Calculated properties

r2SCAN meta-GGA run on Y₃AgZn in Cmcm finished: electron population outside the atomic regions per formula unit = 0.17
r2SCAN meta-GGA run on ScZr₅ in P6̄2m finished: electron population outside the atomic regions per formula unit = 0.05
r2SCAN meta-GGA run on Gd6Zn23 in Fm-3m finished: electron population outside the atomic regions per formula unit = 0.07
r2SCAN meta-GGA run on Mg₁₄ZrCu in Amm2 finished: electron population outside the atomic regions per formula unit = 1.16
r2SCAN meta-GGA run on Ti₈Ta₂Rh in C2/m finished: electron population outside the atomic regions per formula unit = 0.07
r2SCAN meta-GGA run on TiCd in P4/nmm finished: electron population outside the atomic regions per formula unit = 0.07
r2SCAN meta-GGA run on Y₁₀PdCd₃ in P6₃/mmc finished: electron population outside the atomic regions per formula unit = 0.94
r2SCAN meta-GGA run on ScZr4Cu in P4/mmm finished: electron population outside the atomic regions per formula unit = 0.24